β-Si3N4(0001) with 6.0 OH and 6.0 NH per nm², after replacing 6.0 OH per nm² by F (1.50 nm² cell) was studied in RPBE//r²SCAN+rVV10 (remark: the starting surface has a lower form), where its vacuum level shift relative to the unmodified surface, referenced to the electrostatic potential deep in the slab equals -0.31 eV.